DFT results

compound & system & functional & remark & XPS chemical shift of Y 3d5/2 from the substrate component [eV] \\
\hline
hydroxylated (111) surface of bixbyite-type Y$_{2}$O$_{3}$ with a bridging OH coverage of 3.1 nm⁻² & surface Y atom (bonded to 5 O; 1.4 Å below the adsorbate-free surface's top heavy atom) beside the adsorbed product of the step O-H* + HfCl4 → O-HfCl3* + HCl, adsorbed at a surface density of 0.52 × 10¹⁴ per cm² & HSE06 ΔSCF on r2SCAN+rVV10 geometries & its lab check passed, but had no case like this; the product may have lower forms; less sure for a transition metal in a compound & 0.37 \\